When Ti substituting for La in LaGaO3 in Imma (1 in 6) is calculated with PET-OMat-S (machine-learned potential), the substitution energy is 2.98 eV.
We ran DFT-PBEsol on the (11-20) surface of ScAl₂P₃ in P-6m2 (7.2 Å film) and found that its computed band gap is 0.00 eV.